Relaxed structures from a DFT study of P on Nb's site at the 1/2⟨111⟩ edge dislocation in Nb (Im-3m)

They can include metastable forms and reference structures, such as a clean host or a free molecule. Learned potentials proposed many of the starting structures, and made any amorphous part.

The defect in the dipole's cell (Nb413P), relaxed in PBEsol with the first 233 atoms held:
414
Lattice="32.6508 0 0 0.5205 27.8185 -2.6723 0 0 8.0168" pbc="T T T"
Nb 3.41 17.716 -1.375
Nb 6.192 17.789 -1.361
Nb 11.954 26.943 -1.353
Nb 9.033 27.004 -1.351
Nb 8.995 17.804 -1.336
Nb 3.279 22.367 -1.34
Nb 6.155 22.422 -1.344
Nb 9.017 22.437 -1.348
Nb 32.827 26.71 -1.335
Nb 3.171 26.859 -1.346
Nb 6.121 26.969 -1.348
Nb 3.302 5.685 -0.053
Nb 6.39 5.885 -0.086
Nb 30.233 0.993 -0.014
Nb 0.581 1.146 -0.026
Nb 15.481 1.141 0.003
Nb 3.584 1.307 -0.032
Nb 12.477 1.31 0.004
Nb 6.557 1.438 -0.029
Nb 9.505 1.443 -0.002
Nb 21.5 5.403 -0.008
Nb 24.36 5.384 -0.013
Nb 27.224 5.407 -0.016
Nb 18.624 5.462 0.002
Nb 30.104 5.469 -0.021
Nb 0.351 5.561 -0.037
Nb 15.724 5.557 0.021
Nb 12.765 5.692 0.037
Nb 29.946 10.129 0.016
Nb 32.67 10.267 0.012
Nb 2.693 10.448 0
Nb 13.425 10.468 -0.014
Nb 5.356 10.669 -0.003
Nb 10.761 10.688 -0.009
Nb 8.059 10.792 -0.005
Nb 2.559 15.285 -0.034
Nb 5.293 15.411 -0.029
Nb 10.831 15.423 0.014
Nb 8.061 15.461 -0.008
Nb 2.405 20.04 -0.023
Nb 5.227 20.105 -0.019
Nb 8.063 20.132 -0.009
Nb 10.899 20.116 -0.001
Nb 2.25 24.59 0.007
Nb 5.172 24.683 -0.001
Nb 8.065 24.728 -0.011
Nb 10.952 24.707 -0.021
Nb 9.659 5.895 0.06
Nb 4.67 8.166 1.25
Nb 7.227 8.385 1.241
Nb 20.5 3.145 1.339
Nb 23.394 3.094 1.328
Nb 26.281 3.11 1.319
Nb 17.57 3.249 1.349
Nb 29.187 3.184 1.31
Nb 32.135 3.3 1.299
Nb 2.482 3.455 1.286
Nb 5.515 3.633 1.29
Nb 8.533 3.694 1.328
Nb 20.587 7.726 1.312
Nb 23.418 7.691 1.316
Nb 26.255 7.699 1.328
Nb 29.085 7.746 1.334
Nb 17.778 7.8 1.318
Nb 31.895 7.833 1.331
Nb 15.009 7.916 1.344
Nb 2.006 7.959 1.305
Nb 1.711 12.812 1.332
Nb 4.395 12.996 1.317
Nb 12.624 12.958 1.338
Nb 7.131 13.103 1.322
Nb 9.905 13.091 1.343
Nb 1.579 17.634 1.296
Nb 4.333 17.747 1.3
Nb 7.125 17.8 1.319
Nb 9.928 17.796 1.343
Nb 1.353 22.313 1.34
Nb 4.239 22.39 1.33
Nb 7.11 22.431 1.327
Nb 9.97 22.432 1.323
Nb 1.178 26.762 1.334
Nb 4.16 26.903 1.324
Nb 12.938 26.906 1.319
Nb 7.095 26.991 1.324
Nb 10.002 26.994 1.32
Nb 14.587 3.4 1.363
Nb 11.556 3.588 1.361
Nb 12.324 8.103 1.392
Nb 9.76 8.363 1.449
Nb 1.583 1.199 2.643
Nb 4.579 1.356 2.639
Nb 7.54 1.46 2.65
Nb 31.067 5.497 2.647
Nb 1.327 5.598 2.631
Nb 4.307 5.744 2.611
Nb 7.445 5.911 2.619
Nb 0.761 15.171 2.644
Nb 3.465 15.334 2.638
Nb 6.213 15.436 2.649
Nb 3.344 20.066 2.65
Nb 11.918 24.685 2.648
Nb 31.23 1.042 2.654
Nb 13.477 1.254 2.675
Nb 10.491 1.409 2.674
Nb 19.585 5.438 2.669
Nb 22.454 5.392 2.662
Nb 25.314 5.388 2.658
Nb 28.182 5.424 2.655
Nb 16.697 5.521 2.687
Nb 13.761 5.641 2.702
Nb 10.708 5.841 2.738
Nb 30.86 10.171 2.688
Nb 0.913 10.322 2.68
Nb 14.311 10.4 2.653
Nb 3.578 10.52 2.668
Nb 11.655 10.622 2.663
Nb 6.257 10.727 2.669
Nb 8.96 10.781 2.669
Nb 11.748 15.392 2.689
Nb 8.987 15.458 2.673
Nb 6.172 20.118 2.656
Nb 9.008 20.131 2.667
Nb 32.925 24.504 2.688
Nb 3.228 24.626 2.676
Nb 6.139 24.705 2.668
Nb 9.026 24.729 2.659
Nb 5.519 8.267 3.889
Nb 21.468 3.121 4.008
Nb 24.356 3.092 3.997
Nb 27.246 3.13 3.988
Nb 18.552 3.208 4.018
Nb 30.165 3.218 3.98
Nb 0.478 3.348 3.967
Nb 15.587 3.345 4.031
Nb 3.492 3.516 3.958
Nb 12.568 3.525 4.036
Nb 6.523 3.672 3.973
Nb 9.539 3.677 4.014
Nb 21.529 7.71 3.985
Nb 24.364 7.689 3.992
Nb 27.2 7.711 4.003
Nb 18.711 7.77 3.987
Nb 30.025 7.771 4.008
Nb 0.172 7.871 3.996
Nb 15.926 7.873 4.006
Nb 2.905 8.016 3.965
Nb 13.208 8.029 4.043
Nb 8.07 8.384 3.988
Nb 32.579 12.689 4.011
Nb 2.602 12.876 4
Nb 5.299 13.046 3.986
Nb 8.057 13.111 4.001
Nb 10.819 13.059 4.019
Nb 2.492 17.678 3.969
Nb 5.261 17.772 3.977
Nb 8.06 17.805 4
Nb 10.86 17.782 4.021
Nb 2.317 22.342 4.008
Nb 5.198 22.408 4.001
Nb 8.063 22.436 3.999
Nb 10.923 22.423 3.994
Nb 31.825 26.657 4.012
Nb 2.176 26.812 4.002
Nb 5.144 26.94 3.997
Nb 13.928 26.86 3.991
Nb 8.065 27.003 3.995
Nb 10.976 26.972 3.992
Nb 10.613 8.295 4.126
Nb 29.24 0.946 5.333
Nb 32.231 1.093 5.322
Nb 14.479 1.197 5.348
Nb 2.585 1.254 5.315
Nb 5.571 1.402 5.312
Nb 11.483 1.362 5.349
Nb 8.523 1.462 5.334
Nb 20.543 5.418 5.339
Nb 23.407 5.386 5.333
Nb 26.268 5.395 5.329
Nb 29.142 5.445 5.326
Nb 32.032 5.528 5.313
Nb 2.31 5.639 5.299
Nb 5.342 5.82 5.266
Nb 15.199 10.337 5.321
Nb 1.804 10.383 5.349
Nb 12.541 10.544 5.335
Nb 4.464 10.599 5.34
Nb 9.86 10.743 5.339
Nb 7.158 10.771 5.339
Nb 1.658 15.23 5.313
Nb 4.376 15.377 5.312
Nb 7.136 15.454 5.328
Nb 1.47 20.009 5.324
Nb 4.285 20.088 5.324
Nb 7.117 20.128 5.332
Nb 9.954 20.126 5.343
Nb 4.203 24.656 5.346
Nb 7.102 24.72 5.337
Nb 9.988 24.722 5.328
Nb 17.661 5.49 5.352
Nb 14.746 5.596 5.37
Nb 11.752 5.76 5.393
Nb 8.58 5.912 5.356
Nb 31.768 10.217 5.36
Nb 9.91 15.445 5.353
Nb 1.266 24.55 5.356
Nb 31.147 3.257 6.648
Nb 1.477 3.4 6.634
Nb 4.504 3.579 6.631
Nb 3.794 8.084 6.621
Nb 6.368 8.347 6.551
Nb 22.432 3.104 6.676
Nb 25.318 3.097 6.667
Nb 19.529 3.174 6.687
Nb 28.215 3.155 6.657
Nb 16.581 3.294 6.699
Nb 13.58 3.459 6.709
Nb 10.547 3.64 6.699
Nb 7.53 3.692 6.659
Nb 19.647 7.746 6.658
Nb 22.473 7.699 6.658
Nb 25.31 7.691 6.669
Nb 28.143 7.726 6.677
Nb 16.848 7.834 6.669
Nb 30.961 7.8 6.679
Nb 1.093 7.912 6.66
Nb 14.101 7.968 6.701
Nb 8.903 8.386 6.742
Nb 0.82 12.751 6.68
Nb 3.497 12.938 6.667
Nb 11.725 13.014 6.689
Nb 6.211 13.083 6.66
Nb 8.982 13.107 6.681
Nb 11.458 8.194 6.768
Nb 22.562 17.078 -1.364
Nb 19.892 17.279 -1.362
Nb 30.612 17.429 -1.365
Nb 0.661 17.587 -1.376
Nb 23.939 21.87 -1.371
Nb 20.733 22.014 -1.401
Nb 17.694 22.232 -1.379
Nb 11.882 22.416 -1.353
Nb 14.761 22.354 -1.363
Nb 20.944 26.433 -1.351
Nb 17.953 26.628 -1.359
Nb 14.939 26.806 -1.356
Nb 25.238 17.105 -1.328
Nb 27.934 17.245 -1.348
Nb 17.227 17.495 -1.336
Nb 14.537 17.655 -1.32
Nb 11.786 17.762 -1.319
Nb 27.144 22.014 -1.303
Nb 30.136 22.163 -1.323
Nb 33.043 22.274 -1.33
Nb 23.885 26.34 -1.338
Nb 26.839 26.419 -1.32
Nb 29.828 26.559 -1.325
Nb 21.742 19.46 -0.141
Nb 19.194 19.794 -0.061
Nb 21.436 0.847 0.002
Nb 24.339 0.808 -0.004
Nb 27.265 0.874 -0.008
Nb 18.492 0.965 0.002
Nb 21.579 10.05 -0.037
Nb 24.377 10.021 -0.02
Nb 27.175 10.046 0.002
Nb 18.81 10.137 -0.042
Nb 16.093 10.278 -0.03
Nb 24.395 14.707 -0.031
Nb 21.631 14.793 -0.028
Nb 27.123 14.793 -0.009
Nb 18.922 14.936 -0.019
Nb 29.822 14.943 -0.02
Nb 16.249 15.128 0
Nb 32.506 15.119 -0.027
Nb 13.561 15.302 0.015
Nb 29.507 19.796 0.003
Nb 32.251 19.927 -0.015
Nb 16.488 19.964 -0.016
Nb 13.711 20.069 0
Nb 22.901 24.09 -0.018
Nb 25.919 24.149 0.009
Nb 19.893 24.257 -0.038
Nb 28.947 24.306 0.026
Nb 16.856 24.482 -0.044
Nb 31.943 24.461 0.018
Nb 13.874 24.632 -0.032
Nb 24.246 19.486 0.135
Nb 26.832 19.599 0.091
Nb 23.458 12.375 1.308
Nb 26.227 12.394 1.329
Nb 20.702 12.454 1.295
Nb 28.972 12.484 1.338
Nb 17.979 12.588 1.301
Nb 31.678 12.637 1.338
Nb 15.299 12.768 1.317
Nb 23.45 17.092 1.337
Nb 20.777 17.233 1.334
Nb 26.145 17.155 1.331
Nb 28.824 17.312 1.313
Nb 18.118 17.436 1.332
Nb 31.507 17.485 1.304
Nb 15.435 17.608 1.347
Nb 21.836 21.82 1.273
Nb 18.681 22.171 1.288
Nb 31.106 22.205 1.349
Nb 15.723 22.323 1.299
Nb 12.835 22.4 1.316
Nb 21.934 26.375 1.323
Nb 24.863 26.352 1.347
Nb 18.962 26.552 1.316
Nb 30.831 26.612 1.344
Nb 15.945 26.747 1.317
Nb 12.705 17.734 1.356
Nb 25.173 21.952 1.355
Nb 28.181 22.077 1.364
Nb 27.831 26.468 1.353
P 22.562 19.325 2.517
Nb 22.509 10.037 2.639
Nb 19.729 10.103 2.63
Nb 16.992 10.23 2.636
Nb 22.547 14.766 2.642
Nb 19.828 14.901 2.645
Nb 30.716 15.003 2.648
Nb 20.115 19.729 2.583
Nb 17.383 19.92 2.645
Nb 20.914 24.164 2.623
Nb 17.858 24.414 2.624
Nb 14.856 24.59 2.636
Nb 22.407 0.821 2.672
Nb 25.309 0.822 2.668
Nb 19.482 0.913 2.676
Nb 28.248 0.909 2.665
Nb 16.494 1.077 2.678
Nb 25.309 10.024 2.66
Nb 28.101 10.073 2.679
Nb 25.302 14.749 2.654
Nb 28.025 14.841 2.66
Nb 17.144 15.071 2.664
Nb 14.461 15.249 2.684
Nb 27.712 19.679 2.712
Nb 30.39 19.845 2.667
Nb 0.53 19.966 2.653
Nb 14.65 20.041 2.67
Nb 11.84 20.106 2.674
Nb 23.906 24.075 2.675
Nb 26.93 24.197 2.701
Nb 29.95 24.364 2.701
Nb 25.042 19.521 2.781
Nb 22.867 21.792 3.885
Nb 19.673 22.103 3.93
Nb 21.614 12.414 3.965
Nb 24.38 12.376 3.986
Nb 27.148 12.416 4.004
Nb 18.881 12.535 3.967
Nb 29.88 12.531 4.011
Nb 16.192 12.705 3.983
Nb 13.518 12.895 4.003
Nb 24.387 17.058 3.997
Nb 21.683 17.192 3.979
Nb 27.047 17.194 3.991
Nb 18.994 17.375 3.991
Nb 29.716 17.368 3.981
Nb 32.41 17.537 3.97
Nb 16.334 17.556 4.014
Nb 13.624 17.699 4.028
Nb 29.147 22.125 4.035
Nb 32.078 22.236 4.019
Nb 16.697 22.278 3.965
Nb 13.797 22.381 3.986
Nb 22.9 26.348 4.001
Nb 25.843 26.378 4.023
Nb 19.955 26.493 3.99
Nb 28.824 26.508 4.022
Nb 16.949 26.688 3.987
Nb 26.109 21.948 4.064
Nb 20.941 19.618 5.181
Nb 23.371 0.808 5.342
Nb 26.284 0.846 5.338
Nb 20.462 0.871 5.348
Nb 17.496 1.017 5.348
Nb 23.441 10.023 5.317
Nb 26.242 10.032 5.339
Nb 20.649 10.073 5.304
Nb 17.895 10.178 5.305
Nb 23.458 14.741 5.319
Nb 20.713 14.805 5.32
Nb 26.22 14.757 5.336
Nb 28.927 14.888 5.329
Nb 18.033 15.002 5.331
Nb 31.611 15.059 5.319
Nb 15.356 15.188 5.35
Nb 23.48 19.42 5.258
Nb 18.315 19.862 5.294
Nb 31.331 19.885 5.332
Nb 15.569 20.009 5.342
Nb 12.776 20.089 5.347
Nb 21.9 24.132 5.308
Nb 24.893 24.105 5.341
Nb 18.878 24.342 5.299
Nb 15.857 24.538 5.304
Nb 12.894 24.663 5.317
Nb 29.025 10.099 5.355
Nb 12.656 15.351 5.362
Nb 26.012 19.511 5.449
Nb 28.612 19.734 5.366
Nb 27.935 24.247 5.374
Nb 30.95 24.41 5.368
Nb 22.535 12.387 6.644
Nb 19.786 12.48 6.64
Nb 17.082 12.642 6.65
Nb 25.308 12.37 6.664
Nb 28.062 12.445 6.679
Nb 30.781 12.581 6.684
Nb 14.408 12.829 6.668

The defect in the dipole's cell (Nb413P), relaxed in PBEsol with the first 234 atoms held:
414
Lattice="32.6508 0 0 0.5205 27.8185 -2.6723 0 0 8.0168" pbc="T T T"
Nb 3.41 17.716 -1.375
Nb 6.192 17.789 -1.361
Nb 11.879 22.409 -1.353
Nb 14.924 26.809 -1.356
Nb 11.954 26.943 -1.353
Nb 9.033 27.004 -1.351
Nb 8.995 17.804 -1.336
Nb 11.789 17.762 -1.32
Nb 3.279 22.367 -1.34
Nb 6.155 22.422 -1.344
Nb 9.017 22.437 -1.348
Nb 32.827 26.71 -1.335
Nb 3.171 26.859 -1.346
Nb 6.121 26.969 -1.348
Nb 3.302 5.685 -0.053
Nb 6.39 5.885 -0.086
Nb 30.233 0.993 -0.014
Nb 0.581 1.146 -0.026
Nb 15.481 1.141 0.003
Nb 3.584 1.307 -0.032
Nb 12.477 1.31 0.004
Nb 6.557 1.438 -0.029
Nb 9.505 1.443 -0.002
Nb 21.5 5.403 -0.008
Nb 24.36 5.384 -0.013
Nb 27.224 5.407 -0.016
Nb 18.624 5.462 0.002
Nb 30.104 5.469 -0.021
Nb 0.351 5.561 -0.037
Nb 15.724 5.557 0.021
Nb 12.765 5.692 0.037
Nb 16.091 10.279 -0.03
Nb 32.67 10.267 0.012
Nb 2.693 10.448 0
Nb 13.425 10.468 -0.014
Nb 5.356 10.669 -0.003
Nb 10.761 10.688 -0.009
Nb 8.059 10.792 -0.005
Nb 2.559 15.285 -0.034
Nb 5.293 15.411 -0.029
Nb 10.831 15.423 0.014
Nb 8.061 15.461 -0.008
Nb 2.405 20.04 -0.023
Nb 5.227 20.105 -0.019
Nb 8.063 20.132 -0.009
Nb 10.899 20.116 -0.001
Nb 2.25 24.59 0.007
Nb 5.172 24.683 -0.001
Nb 8.065 24.728 -0.011
Nb 10.952 24.707 -0.021
Nb 9.659 5.895 0.06
Nb 4.67 8.166 1.25
Nb 7.227 8.385 1.241
Nb 20.5 3.145 1.339
Nb 23.394 3.094 1.328
Nb 26.281 3.11 1.319
Nb 17.57 3.249 1.349
Nb 29.187 3.184 1.31
Nb 32.135 3.3 1.299
Nb 2.482 3.455 1.286
Nb 5.515 3.633 1.29
Nb 8.533 3.694 1.328
Nb 20.587 7.726 1.312
Nb 23.418 7.691 1.316
Nb 26.255 7.699 1.328
Nb 29.085 7.746 1.334
Nb 17.778 7.8 1.318
Nb 31.895 7.833 1.331
Nb 15.009 7.916 1.344
Nb 2.006 7.959 1.305
Nb 1.711 12.812 1.332
Nb 4.395 12.996 1.317
Nb 12.624 12.958 1.338
Nb 7.131 13.103 1.322
Nb 9.905 13.091 1.343
Nb 4.333 17.747 1.3
Nb 7.125 17.8 1.319
Nb 9.928 17.796 1.343
Nb 4.239 22.39 1.33
Nb 7.11 22.431 1.327
Nb 9.97 22.432 1.323
Nb 1.178 26.762 1.334
Nb 4.16 26.903 1.324
Nb 12.938 26.906 1.319
Nb 7.095 26.991 1.324
Nb 10.002 26.994 1.32
Nb 14.587 3.4 1.363
Nb 11.556 3.588 1.361
Nb 12.324 8.103 1.392
Nb 9.76 8.363 1.449
Nb 1.583 1.199 2.643
Nb 4.579 1.356 2.639
Nb 7.54 1.46 2.65
Nb 31.067 5.497 2.647
Nb 1.327 5.598 2.631
Nb 4.307 5.744 2.611
Nb 7.445 5.911 2.619
Nb 3.465 15.334 2.638
Nb 6.213 15.436 2.649
Nb 3.344 20.066 2.65
Nb 11.918 24.685 2.648
Nb 31.23 1.042 2.654
Nb 16.484 1.085 2.673
Nb 13.477 1.254 2.675
Nb 10.491 1.409 2.674
Nb 19.585 5.438 2.669
Nb 22.454 5.392 2.662
Nb 25.314 5.388 2.658
Nb 28.182 5.424 2.655
Nb 16.697 5.521 2.687
Nb 13.761 5.641 2.702
Nb 10.708 5.841 2.738
Nb 30.86 10.171 2.688
Nb 0.913 10.322 2.68
Nb 14.311 10.4 2.653
Nb 3.578 10.52 2.668
Nb 11.655 10.622 2.663
Nb 6.257 10.727 2.669
Nb 8.96 10.781 2.669
Nb 11.748 15.392 2.689
Nb 8.987 15.458 2.673
Nb 6.172 20.118 2.656
Nb 9.008 20.131 2.667
Nb 11.842 20.102 2.672
Nb 3.228 24.626 2.676
Nb 6.139 24.705 2.668
Nb 9.026 24.729 2.659
Nb 5.519 8.267 3.889
Nb 21.468 3.121 4.008
Nb 24.356 3.092 3.997
Nb 27.246 3.13 3.988
Nb 18.552 3.208 4.018
Nb 30.165 3.218 3.98
Nb 0.478 3.348 3.967
Nb 15.587 3.345 4.031
Nb 3.492 3.516 3.958
Nb 12.568 3.525 4.036
Nb 6.523 3.672 3.973
Nb 9.539 3.677 4.014
Nb 21.529 7.71 3.985
Nb 24.364 7.689 3.992
Nb 27.2 7.711 4.003
Nb 18.711 7.77 3.987
Nb 30.025 7.771 4.008
Nb 0.172 7.871 3.996
Nb 15.926 7.873 4.006
Nb 2.905 8.016 3.965
Nb 13.208 8.029 4.043
Nb 8.07 8.384 3.988
Nb 2.602 12.876 4
Nb 13.518 12.897 4.004
Nb 5.299 13.046 3.986
Nb 8.057 13.111 4.001
Nb 10.819 13.059 4.019
Nb 2.492 17.678 3.969
Nb 5.261 17.772 3.977
Nb 8.06 17.805 4
Nb 10.86 17.782 4.021
Nb 2.317 22.342 4.008
Nb 5.198 22.408 4.001
Nb 8.063 22.436 3.999
Nb 10.923 22.423 3.994
Nb 2.176 26.812 4.002
Nb 5.144 26.94 3.997
Nb 13.928 26.86 3.991
Nb 8.065 27.003 3.995
Nb 10.976 26.972 3.992
Nb 10.613 8.295 4.126
Nb 29.24 0.946 5.333
Nb 32.231 1.093 5.322
Nb 14.479 1.197 5.348
Nb 2.585 1.254 5.315
Nb 5.571 1.402 5.312
Nb 11.483 1.362 5.349
Nb 8.523 1.462 5.334
Nb 20.543 5.418 5.339
Nb 23.407 5.386 5.333
Nb 26.268 5.395 5.329
Nb 29.142 5.445 5.326
Nb 32.032 5.528 5.313
Nb 2.31 5.639 5.299
Nb 5.342 5.82 5.266
Nb 15.199 10.337 5.321
Nb 1.804 10.383 5.349
Nb 12.541 10.544 5.335
Nb 4.464 10.599 5.34
Nb 9.86 10.743 5.339
Nb 7.158 10.771 5.339
Nb 1.658 15.23 5.313
Nb 4.376 15.377 5.312
Nb 7.136 15.454 5.328
Nb 4.285 20.088 5.324
Nb 7.117 20.128 5.332
Nb 9.954 20.126 5.343
Nb 4.203 24.656 5.346
Nb 7.102 24.72 5.337
Nb 9.988 24.722 5.328
Nb 12.888 24.658 5.317
Nb 17.661 5.49 5.352
Nb 14.746 5.596 5.37
Nb 11.752 5.76 5.393
Nb 8.58 5.912 5.356
Nb 31.768 10.217 5.36
Nb 9.91 15.445 5.353
Nb 12.66 15.353 5.362
Nb 1.266 24.55 5.356
Nb 31.147 3.257 6.648
Nb 1.477 3.4 6.634
Nb 4.504 3.579 6.631
Nb 3.794 8.084 6.621
Nb 6.368 8.347 6.551
Nb 22.432 3.104 6.676
Nb 25.318 3.097 6.667
Nb 19.529 3.174 6.687
Nb 28.215 3.155 6.657
Nb 16.581 3.294 6.699
Nb 13.58 3.459 6.709
Nb 10.547 3.64 6.699
Nb 7.53 3.692 6.659
Nb 19.647 7.746 6.658
Nb 22.473 7.699 6.658
Nb 25.31 7.691 6.669
Nb 28.143 7.726 6.677
Nb 16.848 7.834 6.669
Nb 30.961 7.8 6.679
Nb 1.093 7.912 6.66
Nb 14.101 7.968 6.701
Nb 8.903 8.386 6.742
Nb 0.82 12.751 6.68
Nb 3.497 12.938 6.667
Nb 11.725 13.014 6.689
Nb 6.211 13.083 6.66
Nb 8.982 13.107 6.681
Nb 11.458 8.194 6.768
Nb 22.587 17.139 -1.363
Nb 25.286 17.084 -1.361
Nb 19.894 17.317 -1.351
Nb 27.943 17.253 -1.363
Nb 30.614 17.427 -1.371
Nb 0.664 17.587 -1.378
Nb 23.885 21.765 -1.413
Nb 20.646 22.057 -1.404
Nb 17.662 22.237 -1.377
Nb 14.757 22.35 -1.361
Nb 20.946 26.444 -1.356
Nb 17.945 26.635 -1.36
Nb 17.24 17.504 -1.33
Nb 14.543 17.658 -1.317
Nb 27.133 22.007 -1.302
Nb 30.131 22.169 -1.318
Nb 33.045 22.274 -1.333
Nb 23.882 26.329 -1.341
Nb 26.827 26.403 -1.323
Nb 29.819 26.555 -1.326
Nb 21.825 19.552 -0.169
Nb 19.229 19.809 -0.05
Nb 21.442 0.841 0
Nb 24.343 0.805 -0.007
Nb 27.263 0.87 -0.009
Nb 18.491 0.968 0.001
Nb 24.374 10.019 -0.019
Nb 27.172 10.047 0.001
Nb 18.807 10.137 -0.041
Nb 21.575 10.05 -0.037
Nb 29.944 10.134 0.012
Nb 24.378 14.732 -0.022
Nb 21.62 14.761 -0.02
Nb 27.129 14.79 -0.011
Nb 18.932 14.947 -0.014
Nb 29.824 14.943 -0.022
Nb 16.256 15.132 0.003
Nb 32.506 15.118 -0.029
Nb 13.565 15.305 0.016
Nb 24.344 19.394 -0.02
Nb 29.516 19.793 0.002
Nb 32.258 19.929 -0.021
Nb 16.498 19.969 -0.004
Nb 13.715 20.062 0.002
Nb 22.892 24.093 -0.028
Nb 25.887 24.117 0.004
Nb 19.869 24.287 -0.039
Nb 28.933 24.299 0.026
Nb 16.839 24.489 -0.042
Nb 31.942 24.461 0.018
Nb 13.866 24.629 -0.03
Nb 26.878 19.587 0.065
Nb 20.695 12.442 1.299
Nb 23.455 12.37 1.308
Nb 26.228 12.383 1.326
Nb 28.972 12.483 1.337
Nb 17.979 12.588 1.304
Nb 31.679 12.636 1.337
Nb 15.3 12.769 1.319
Nb 23.469 17.042 1.314
Nb 26.151 17.135 1.329
Nb 20.794 17.224 1.317
Nb 28.831 17.307 1.312
Nb 18.131 17.441 1.338
Nb 31.509 17.485 1.299
Nb 1.571 17.634 1.295
Nb 25 21.87 1.34
Nb 21.739 21.952 1.277
Nb 18.664 22.189 1.297
Nb 31.112 22.205 1.344
Nb 1.356 22.309 1.336
Nb 15.72 22.318 1.308
Nb 12.838 22.395 1.318
Nb 24.866 26.338 1.337
Nb 21.932 26.39 1.322
Nb 27.827 26.456 1.35
Nb 18.948 26.574 1.312
Nb 30.826 26.608 1.344
Nb 15.934 26.753 1.314
Nb 15.45 17.61 1.352
Nb 12.713 17.733 1.355
Nb 28.145 22.071 1.354
Nb 22.508 10.032 2.641
Nb 19.727 10.102 2.632
Nb 16.99 10.228 2.638
Nb 25.314 14.708 2.646
Nb 22.545 14.759 2.649
Nb 30.717 14.999 2.647
Nb 0.752 15.177 2.642
Nb 22.638 19.417 2.565
Nb 20.103 19.737 2.611
Nb 20.889 24.203 2.639
Nb 17.843 24.432 2.628
Nb 14.85 24.591 2.638
Nb 22.412 0.823 2.671
Nb 25.311 0.815 2.665
Nb 19.482 0.92 2.671
Nb 28.247 0.907 2.662
Nb 25.31 10.024 2.661
Nb 28.102 10.069 2.679
Nb 28.027 14.835 2.657
Nb 19.822 14.884 2.652
Nb 17.147 15.072 2.67
Nb 14.466 15.251 2.685
Nb 27.72 19.672 2.721
Nb 30.421 19.849 2.659
Nb 17.415 19.921 2.655
Nb 0.533 19.967 2.651
Nb 14.648 20.036 2.673
Nb 23.894 24.07 2.663
Nb 26.911 24.178 2.684
Nb 29.943 24.355 2.696
Nb 32.933 24.509 2.685
Nb 25.139 19.475 2.818
Nb 21.615 12.421 3.973
Nb 24.38 12.368 3.989
Nb 27.145 12.415 4.006
Nb 18.88 12.539 3.973
Nb 29.878 12.529 4.01
Nb 16.191 12.709 3.986
Nb 32.572 12.696 4.008
Nb 24.358 17.084 4.005
Nb 21.676 17.176 4.01
Nb 27.058 17.2 3.992
Nb 19.021 17.382 4.007
Nb 29.722 17.372 3.976
Nb 32.408 17.538 3.97
Nb 16.345 17.559 4.019
Nb 13.628 17.698 4.029
Nb 22.847 21.782 3.977
Nb 26.163 21.972 4.036
Nb 19.654 22.127 3.963
Nb 29.164 22.122 4.027
Nb 32.079 22.244 4.014
Nb 16.688 22.285 3.971
Nb 13.793 22.373 3.987
Nb 22.918 26.344 3.996
Nb 25.844 26.366 4.019
Nb 19.956 26.502 3.986
Nb 28.822 26.507 4.022
Nb 16.941 26.693 3.987
Nb 31.829 26.662 4.013
Nb 21.023 19.675 5.248
Nb 23.379 0.809 5.34
Nb 26.285 0.838 5.338
Nb 20.466 0.875 5.346
Nb 17.493 1.024 5.347
Nb 23.44 10.026 5.319
Nb 26.241 10.032 5.34
Nb 20.65 10.073 5.305
Nb 17.896 10.184 5.307
Nb 23.464 14.743 5.321
Nb 26.215 14.77 5.331
Nb 20.73 14.851 5.319
Nb 28.924 14.891 5.327
Nb 18.042 15.015 5.335
Nb 31.61 15.06 5.317
P 23.472 19.278 5.256
Nb 18.31 19.873 5.316
Nb 31.316 19.892 5.328
Nb 1.466 20.002 5.321
Nb 15.586 20.004 5.342
Nb 12.781 20.085 5.346
Nb 21.902 24.12 5.302
Nb 18.848 24.362 5.298
Nb 15.836 24.546 5.307
Nb 29.024 10.102 5.355
Nb 15.363 15.195 5.354
Nb 25.941 19.562 5.436
Nb 28.619 19.741 5.359
Nb 24.89 24.069 5.356
Nb 27.927 24.239 5.372
Nb 30.948 24.414 5.368
Nb 22.531 12.388 6.645
Nb 19.786 12.49 6.641
Nb 25.301 12.381 6.666
Nb 28.062 12.447 6.68
Nb 17.086 12.647 6.653
Nb 30.781 12.582 6.682
Nb 14.411 12.833 6.669
